{"formula": "YB2C2", "sg": "P4/mbm, #127", "xc": "r2SCAN", "highest phonon energy [meV]": 170}
{"formula": "B2 W0.5Mo0.5", "xc": "r2SCAN", "highest phonon energy [meV]": 34}
{"formula": "MgNiGe", "sg": "Pnma, #62", "xc": "r2SCAN", "highest phonon energy [meV]": 38}
{"formula": "Nb6Zn7", "sg": "R-3m, #166", "xc": "r2SCAN", "highest phonon energy [meV]": 37}
{"formula": "Y2Ga2Te", "sg": "R-3m", "xc": "PBEsol + spin-orbit coupling", "highest phonon energy [meV]": 32}
{"formula": "Sc3MgO", "sg": "Pm-3m, #221", "xc": "r2SCAN", "highest phonon energy [meV]": 51}
{"formula": "Nb3Ru4Cu", "sg": "I4/mmm, #139", "xc": "r2SCAN", "highest phonon energy [meV]": 36}
{"formula": "HfSb", "sg": "P213, #198", "xc": "PBEsol + spin-orbit coupling", "highest phonon energy [meV]": 24}